Calculated properties

r2SCAN+rVV10 gives SnNSe (P2_1/c) a m_e* along c of 0.14 m_e, a conduction-band effective mass along b of 0.15 m_e and an effective mass of electrons normal to the (100) plane of 32 m_e.
r2SCAN+rVV10 gives C23H14N2 (P21) a conduction-band effective mass along b of 4.6 m_e and a m_e* along c of 6.0 m_e.
r2SCAN+rVV10 gives TcK2CsBr8 (P2/m) an electron effective mass along a of 0.023 m_e, a conduction-band effective mass along b of 28 m_e and a m_e* (⊥ ab) of 48 m_e.
r2SCAN gives Hf2MgNa2S6 (C2/m) a conduction-band effective mass along b of 0.40 m_e, a m_e* at 14° from [101] of 0.80 m_e and a m_e* at 8° from [10−1] of 2.6 m_e.
r2SCAN+U predicts that Co6Ba6O16F (Cm) has a conduction-band effective mass along b of 10 m_e and an electron effective mass along a of 22 m_e.
r2SCAN predicts that Ag3HgBr2F6 (C2/m) has a m_e* at 21° from [101] of 0.50 m_e, a conduction-band effective mass along b of 1.1 m_e and a m_e* at 23° from [10−1] of 17 m_e.
r2SCAN+rVV10 predicts that Mg2SiSe4 (I-42m) has a conduction-band effective mass parallel to the ab plane of 1.2 m_e and a m_e* along c of 0.62 m_e.
r2SCAN predicts that UTlO3F (P2_1/m) has a conduction-band effective mass along b of 11 m_e and a conduction-band effective mass at 19° from the normal to the (001) plane of 35 m_e.
r2SCAN gives K2TlHF6 (P-1) an electron effective mass in a direction tilted 17 degrees from the a axis of 0.70 m_e, a m_e* at 12° from [110] of 0.95 m_e and a conduction-band effective mass at 12° from the normal to the (001) plane of 1.3 m_e.
r2SCAN+rVV10 predicts that RbTl2TaSe4 (I-42m) has a conduction-band effective mass parallel to the ab plane of 1.5 m_e and a m_e* along c of 1.3 m_e.
r2SCAN gives CaGe2O5 (P-1) an electron effective mass at 34° from the b axis of 0.35 m_e, a conduction-band effective mass at 35° from the normal to the (001) plane of 0.36 m_e and a CB effective mass m_e* at 16° from the a* direction of 0.40 m_e.
r2SCAN gives Tm(HCO2)3 (R3m) a conduction-band effective mass parallel to the ab plane of 1.2 m_e and a m_e* along c of 1.6 m_e.